According to rev-vdW-DF2, the band of the bend of OH bonded to Ga and In (the highest in wavenumber of 3 such; one mode per cell) at the reacting site after the step O-H* + AlMe3 → O-AlMe2* + CH4 on amorphous InGaZnO<sub>4</sub> surface with 6.9 OH groups per nm² (cell area 1.2 nm²) (remark: such values missed their lab check in r2SCAN+rVV10; one small patch, and a learned potential made the glass; the product may have lower forms) has a vibrational frequency in the harmonic approximation of 1029 1/cm.